Task: estimate the PBE result for Al2CS [R-3m].
Answer: DOS within ~0.4 eV of EF 0.053 states/eV per atom

Q: What does LAK give for ordered Sr0.25Ca0.75Mg2 [P3m1]?
A: The DOS within ~0.4 eV of EF is 0.603 states/eV per atom.

Task: estimate the PBE result for MoSi2-type Cr2Al.
Answer: DOS within ~0.4 eV of EF 0.756 states/eV per atom

Task: estimate the PBE+rVV10L result for the P_N defect in Mn3SnN [R-3m] (on 1 of 6 sublattice sites).
Answer: DOS within ~0.4 eV of EF 0.678 states/eV per atom, net μ_spin per cell 0.003 μB and largest local spin magnetic moment μ_spin 2.671 μB

Task: estimate the r2SCAN result for the In_Si defect (site 4 of 5) in SnSi5 [P-3m1] (on 1 of 30 sublattice sites).
Answer: DOS within ~0.4 eV of EF 0.092 states/eV per atom

Task: estimate the PBEsol result for NaLiFe2As2 [P4mm].
Answer: DOS within ~0.4 eV of EF 0.618 states/eV per atom

Q: What does WC give for C15b MgCu4Sn?
A: The DOS within ~0.4 eV of EF is 0.159 states/eV per atom.

Task: estimate the WC result for Ti2TaNbAl12 [Pmmm].
Answer: DOS within ~0.4 eV of EF 0.313 states/eV per atom

Task: estimate the LDA result for the Ga_Al defect (site 2 of 3) in MoAl2 [Cmmm] (on 1 of 36 sublattice sites).
Answer: DOS within ~0.4 eV of EF 0.660 states/eV per atom

Task: estimate the PBE result for B4PN3 [Pm-3m] (remark: doubtful).
Answer: DOS within ~0.4 eV of EF 0.270 states/eV per atom

Q: What does LDA give for Ta2Nb5WC2N6 [I4mm]?
A: The DOS within ~0.4 eV of EF is 0.424 states/eV per atom.

Task: estimate the WC result for ScNbH2 [Pmmm].
Answer: DOS within ~0.4 eV of EF 0.454 states/eV per atom

Q: What does MS2 give for S substituting for P in MoP [P-6m2] (25% S)?
A: The DOS within ~0.4 eV of EF is 0.384 states/eV per atom.

Q: What does PBEsol give for the V_Si⁰ defect (site 2 of 2) in NbTi3Si4 [Pmmm] (32-site supercell)?
A: The DOS within ~0.4 eV of EF is 0.662 states/eV per atom.

Q: What does PBEsol give for Ti3CrN4 [P4/mmm]?
A: The DOS within ~0.4 eV of EF is 0.448 states/eV per atom, the spin polarisation of the electronic states near the Fermi level is 9.37 % and the largest local spin magnetic moment μ_spin is 1.903 μB.

Q: What does PBE give for P substituting for C in TiCrC2 [R-3m] (1 in 14)?
A: The DOS within ~0.4 eV of EF is 0.544 states/eV per atom and the largest local spin magnetic moment μ_spin is 0.008 μB.

Task: estimate the WC result for the V_Pd⁰ defect in LiPdGa2 [Fm-3m] (32-site supercell).
Answer: DOS within ~0.4 eV of EF 0.271 states/eV per atom

Q: What does optB88-vdW give for the S_Se⁰ defect (next to 3 Nb) in NbSn2S4Se2 [P3m1] (36-site supercell)?
A: The DOS within ~0.4 eV of EF is 0.263 states/eV per atom.

Q: What does GFN1-xTB (tight binding) give for Ga substituting for Ge (next to 2 Ge and 2 Si) in Ge2Si4C [Cm] (8.33% Ga)?
A: The DOS within ~0.4 eV of EF is 0.129 states/eV per atom.

Q: What does r²SCAN+rVV10 give for NbWTe4 [Cm]?
A: The DOS within ~0.4 eV of EF is 0.442 states/eV per atom.

Task: estimate the PBE result for D019 MoCo3 [P6_3/mmc].
Answer: DOS within ~0.4 eV of EF 0.939 states/eV per atom, spin polarisation of the electronic states near the Fermi level -2.06 % and largest local spin magnetic moment μ_spin 0.409 μB

Q: What does PBE give for hcp osmium?
A: The DOS within ~0.4 eV of EF is 0.603 states/eV per atom.

Task: estimate the PBEsol result for the Ge_Si defect in hexagonal yttrium disilicide (Ge doping level: 6.25%).
Answer: DOS within ~0.4 eV of EF 0.510 states/eV per atom

Task: estimate the PBEsol result for the V_O⁰ defect (site 6 of 6) in NbTi3O8 [Pmm2] (24-site supercell).
Answer: DOS within ~0.4 eV of EF 0.480 states/eV per atom

Q: What does PBEsol give for CoPd [R-3m]?
A: The DOS within ~0.4 eV of EF is 1.170 states/eV per atom, the spin polarisation of the electronic states near the Fermi level is -70.94 % and the largest local spin magnetic moment μ_spin is 1.868 μB.
Experiment gives CoPd (phase not stated) an ordered moment of 2 μB (for Co, neutron diffraction).

Task: estimate the PBEsol result for the N_i⁰ defect in Hf3Ge2 [P4/mbm] (30-site supercell).
Answer: DOS within ~0.4 eV of EF 0.492 states/eV per atom

Task: estimate the r2SCAN result for palladium monoselenide (PdSe) [P4_2/m].
Answer: DOS within ~0.4 eV of EF 0.144 states/eV per atom

Task: estimate the LAK result for the C_i⁰ defect in Hf3Cu4Ge2 [P-62m] (27-site supercell).
Answer: DOS within ~0.4 eV of EF 0.264 states/eV per atom

Q: What does r2SCAN give for the Mg_Cd defect in Pd5CdSe [P4/mmm] (on 1 of 4 sublattice sites)?
A: The DOS within ~0.4 eV of EF is 0.353 states/eV per atom.

Task: estimate the PBE result for the Co_Ni defect in B2 nickel monoaluminide [Pm-3m] (on 1 of 16 sublattice sites).
Answer: DOS within ~0.4 eV of EF 0.453 states/eV per atom

Task: estimate the PBE result for the Cd_Li⁰ defect (site 2 of 4) in Li4PdCdIn2 [R3m] (32-site supercell).
Answer: DOS within ~0.4 eV of EF 0.333 states/eV per atom

Q: What does PBE give for ordered PtGe0.25Si0.75 [Pm]?
A: The DOS within ~0.4 eV of EF is 0.262 states/eV per atom.